Task: estimate the r2SCAN meta-GGA result for an isolated Tc impurity in discandium carbide (space group P-3m1).
Answer: heat of solution of Tc on Sc's site 0.98 eV, heat of solution of Tc on Sc's site at saturation 1.34 eV, change of volume by one atom of Tc on Sc's site -10.4 Å³ and binding energy of Tc on Sc's site with a vacancy -0.22 eV